* MgCdZn3Te5 (Imm2): rSCAN harmonic mean of the directional hole effective masses 0.309 m_e
* BaSr2Te4Zn (P2/m, No. 10): PBEsol harmonic mean of the directional hole effective masses 0.245 m_e
* CaHg3F8 (Pm-3m): LDA (remark: doubtful) harmonic mean of the directional hole effective masses 2.412 m_e
* F6GaGeTl (P3, No. 143): WC (remark: doubtful) harmonic mean of the directional hole effective masses 4.899 m_e
* Cd4SeTe4Zn (Imm2, No. 44): LDA harmonic mean of the directional hole effective masses 0.105 m_e
* AlBP2 (P-4m2, No. 115): LDA harmonic mean of the directional hole effective masses 0.315 m_e
* Mg2In3GaO8 (R-3m): r2SCAN+D4 harmonic mean of the directional hole effective masses 1.357 m_e
* CsBa2TlI6 (R3): PBEsol+D3 harmonic mean of the directional hole effective masses 2.551 m_e